Calculated properties

- NbW, thin film exposing the (111) face, thickness ≈ 7 Å, V substituted for the outermost Nb: HSE06 density of states within about 0.2 eV of the Fermi level 0.543 states/eV per atom, spin polarisation near the Fermi level 14.89 %, largest spin moment on one atom 2.173 μB
- Zr2InN (space group P63/mmc), Si substituting for In, 1 in 8: PBEsol density of states within about 0.4 eV of the Fermi level 0.395 states/eV per atom